PBEsol run on ScZn2Zr(110) surface [Fm-3m, no. 225], 9.3 Å film finished: γ_surf = 1.63 J m-2
r²SCAN+SOC run on ScSnSr(100) surface [P4/nmm, no. 129], 11.9 Å film (remark: doubtful: it includes the strain energy of another functional's geometry) finished: γ_surf = 0.91 J m-2
MS1 run on Ga2SSeTe [Cm], (010) surface, 7.8 Å film (remark: doubtful: it includes the strain energy of another functional's geometry) finished: γ_surf = 0.25 J m-2
PBEsol run on TiCoAl2 [R3m], (11-20) surface, 4.3 Å film finished: γ_surf = 1.60 J m-2
r²SCAN run on Fe2Mo [P63/mmc], (10-10) surface, 4.0 Å film (remark: doubtful) finished: γ_surf = 2.61 J m-2
HSE06 run on AgBaSi(11-20) surface [P6_3/mmc, no. 194], 8.7 Å film (remark: doubtful: it includes the strain energy of another functional's geometry) finished: γ_surf = 0.75 J m-2
r²SCAN run on GeMgSb2(11-20) surface [P3m1, no. 156], 4.4 Å film finished: γ_surf = 0.30 J m-2
HSE06 run on AlCo2Ir(110) surface [P4/mmm, no. 123], 5.5 Å film (remark: doubtful: it includes the strain energy of another functional's geometry) finished: γ_surf = 0.30 J m-2
HSE06 run on AlInSe2(010) surface [Cc, no. 9], 4.3 Å film (remark: doubtful: it includes the strain energy of another functional's geometry) finished: γ_surf = 0.31 J m-2
r²SCAN+SOC run on W3RuIr2 [P4/mmm], (101) surface, 10.7 Å film finished: γ_surf = 3.38 J m-2
LDA+U run on lithium niobate-type magnesium metatitanate(11-20) surface, 10.1 Å film finished: γ_surf = 1.83 J m-2
MACE-MPA-0 (machine-learned potential) run on ClNiO3Sr2(100) surface [P4/nmm, no. 129], 9.5 Å film finished: γ_surf = 0.79 J m-2
SOGGA run on La6RhSn2 [P-62m], (10-10) surface, 7.3 Å film (remark: doubtful: it includes the strain energy of another functional's geometry) finished: γ_surf = 1.04 J m-2
r²SCAN run on GdPdTl(10-10) surface [P-62m, no. 189], 20.0 Å film finished: γ_surf = 1.20 J m-2
r²SCAN run on Al3Ge2Mg3Pd(10-10) surface [P-62m, no. 189], 11.7 Å film finished: γ_surf = 0.93 J m-2
r²SCAN+rVV10 run on BaMg2Sn2(100) surface [P4/nmm, no. 129], 9.7 Å film finished: γ_surf = 0.83 J m-2
MACE-MPA-0 (machine-learned potential) run on Nb6PdV(100) surface [I4/mmm, no. 139], 11.4 Å film finished: γ_surf = 1.97 J m-2
HSE06 run on CoCu3 [C2/m], (010) surface, 6.1 Å film (remark: doubtful: it includes the strain energy of another functional's geometry) finished: γ_surf = 1.49 J m-2
PBEsol run on W3MoCr2 [P4/mmm], (101) surface, 5.8 Å film finished: γ_surf = 3.83 J m-2
HSE06 run on CaCs4F5(001) surface [I4/m, no. 87], 9.0 Å film (remark: doubtful: it includes the strain energy of another functional's geometry) finished: γ_surf = 0.17 J m-2
PBEsol run on NSc2Sn(11-20) surface [R-3m, no. 166], 8.2 Å film finished: γ_surf = 1.61 J m-2
HSE03+SOC run on Zr2Ni4GaSb [P-3m1], (10-10) surface, 3.6 Å film (remark: doubtful: it includes the strain energy of another functional's geometry) finished: γ_surf = 2.30 J m-2
r²SCAN run on BeHgS2(100) surface [Pna2_1, no. 33], 9.6 Å film finished: γ_surf = 0.35 J m-2
PBEsol run on B4CaNb(11-20) surface [P6/mmm, no. 191], 9.3 Å film finished: γ_surf = 2.78 J m-2